Simulation summary

With r²SCAN+rVV10, we obtain for a rutile-based superlattice of TiO2 and SnO2 layered parallel to the (001) plane (alternating 5 and 1 cation planes, zero stress) (remark: not checked against measurements; the rutile cell can't hold a distortion that may lower it) a relative energy vs. 0.833 rutile TiO2 + 0.167 rutile SnO2 of 47.0 meV per formula unit.